Calculations on a (0 0 1)-oriented rutile germanium dioxide surface (4.3 Å thick film) with PBE yield an ionization potential of 6.72 eV.